EAM (force field) run on Au3Cu (P4/mmm), (110) surface, 8.1 Å film finished: surface formation energy = 1.33 J m⁻²
PBE+D3(BJ) run on GaS (R-3m), sheet, 3 layers finished: electron affinity = 3.88 eV
PBEsol run on NiAs-type PtSn (10-10) (P63/mmc), 14.3 Å film finished: surface formation energy = 1.09 J m⁻²
PBE run on intermetallic Pt2Ni3Cu (001) (P2/m), 18.7 Å film finished: mean density of states in a window of roughly ±0.2 eV centred on EF = 1.635 states/eV per atom